monoclinic AlInS₃ (space group Cc) by HSE06+D3 → V/N 22.9 Å³/atom
rhombohedral F₂InNa₃O₂ (space group R3̄m), temperature: 300 by Boltzmann equation in r2SCAN → BTE-calculated mean phonon thermal conductivity κph at 300 K using the r²SCAN functional 8.36 W/m·K
cubic Cu₃Pt (space group Pm3̄m) by r2SCAN+rVV10 → V/N 12.3 Å³/atom
rhombohedral BiNaSe₂ (space group R3̄m), temperature: 300, doping: 20 by r2SCAN with spin-orbit coupling → conductivity effective mass at an electron concentration of 10²⁰ cm⁻³ and 300 K 0.36 m_0, peak thermoelectric power factor (PF) for electrons at 300 K with a constant relaxation time of 10 fs 3.1 μW/(cm K²), maximum n-type power factor along the best axis at 300 K (τ = 10 fs) 4.4 μW/(cm K²), conductivity effective mass at a hole concentration of 10²⁰ cm⁻³ and 300 K 1.10 m_0, maximum p-type power factor at 300 K (τ = 10 fs) 51.1 μW/(cm K²), peak thermoelectric power factor (PF) for holes along the most favourable axis at 300 K with a constant relaxation time of 10 fs 62.2 μW/(cm K²)
monoclinic LuNbO₆Ti (space group Cm) by HSE06 hybrid DFT → calculated bandgap energy 5.14 eV
monoclinic S₃Ta (space group P2₁/m) by r2SCAN+rVV10, from the Fermi surface → ⟨ħω_p⟩ 5.15 eV
tetragonal Si₄Th₃ (space group P4̄m2) by r2SCAN meta-GGA → DOS at EF 0.71 per eV per atom
TaHgPbBi (space group P4/nmm) by r2SCAN meta-GGA → D_calc 11.70 g/cm^3, energy of cohesion 3.30 eV per atom, DOS at EF 0.604 per eV per atom
tetragonal BaBe₂Si₂ (space group I4/mmm) by r2SCAN meta-GGA → heat of formation -0.12 eV per atom
tetragonal CdNa₂S₄Si (space group I4̄) by r2SCAN meta-GGA → magnetic moment 0.00 μB per atom
orthorhombic LiN₃Si₂ (space group Cmc2₁) by r2SCAN meta-GGA → mh* along the heaviest direction 5.40 m_0, VB1–VB2 splitting at the VBM 0.11 eV, closest approach in energy of the next band to the lowest conduction band in the vicinity of the CBM 0.09 eV, minimum VB1–VB2 splitting over states near the VBM 0.00 eV
orthorhombic Ca₂Cu₂Ga (space group Immm) by DFT (PBEsol) → heat of formation -0.28 eV per atom
tetragonal Br₂F₂HgRb₂ (space group I4/mmm) by G0W0 with spin-orbit coupling → calculated bandgap energy 4.38 eV
Ba2Sr2Ti3GeO12 (space group Pn-3m) by r2SCAN meta-GGA → bulk modulus B 159 GPa
orthorhombic O₂Te (space group P2₁2₁2₁) by r2SCAN+rVV10 → lowest optic-mode frequency ω_opt,min 56 cm⁻¹, top of the phonon spectrum at Γ with the LO–TO correction applied 818 cm⁻¹, total bandwidth of hyperbolic dispersion 430 cm⁻¹
CsBr2Cl (space group Pmn21) by HSE06 hybrid DFT → calculated direct band gap 3.55 eV
monoclinic B₂La₄N₇Y₂ (space group C2/m) by r2SCAN+rVV10 → spin polarization P of the electric current (P < 0 for minority spin) 0.0 %, r.m.s. velocity on the Fermi surface 4.46 10⁵ m/s, ωp,min over all directions 0.84 eV, ρλ figure of merit 80.7 10⁻¹⁶ Ω m², best-axis ρλ product 38.1 10⁻¹⁶ Ω m², ρλ along the worst axis 277.0 10⁻¹⁶ Ω m²
monoclinic NbO₆SrV (space group Cm) by r2SCAN meta-GGA → D_calc 4.37 g/cm^3, energy relative to competing phases 49 meV per atom, energy of cohesion 6.26 eV per atom
corundum-type O₃Ti₂ (space group R3̄c) by r2SCAN+rVV10 → −Re(ε)/Im(ε) at a wavelength of 633 nm 0.51, reflectivity at 633 nm 57 %, reflectance contrast between polarisations at 633 nm 1 points
rhombohedral Co₃Sc₂Si (space group R3̄m) by DFT (PBE) → heat of formation -0.59 eV per atom
RbMg2InCl6 (space group P21/m) by the Bethe-Salpeter equation (on r2SCAN's bands) → BSE-calculated electron–hole binding energy of the lowest-lying spin-singlet exciton 0.826 eV, E(first bright exciton) − E(S1) 100 meV, first bright exciton's total oscillator strength 1.96 per nm³, lowest bright exciton oscillator strength for optimally polarised light 5.9 per nm³, singlet-triplet splitting of the lowest excitons 1443.3 meV
Sr(NH2)2 (space group I41/amd) by HSE06 hybrid DFT → calculated direct band gap 3.90 eV
hexagonal BrSiY₂ (space group P6₃/mmc) by r2SCAN meta-GGA → D_calc 4.49 g/cm^3, energy relative to competing phases 79 meV per atom, energy of cohesion 4.76 eV per atom, DOS at EF 0.44 per eV per atom
trigonal I₆PbTh (space group P3̄1c) by r2SCAN+rVV10 → V/N 44.4 Å³/atom